Calculated properties

Calculations on cubic aluminum tin tantalum oxide AlSn₂TaO₆ (space group #225) (lattice parameters set to ScSn₂TaO₆ values) with DFT (PBEsol) (remark: doubtful) yield an extinction coefficient at 589 nm of 0.207.
Calculations on monoclinic hafnium titanium sulfide HfTi₂S₆ (space group #12) with HSE12s yield a calculated band-gap energy of 1.04 eV.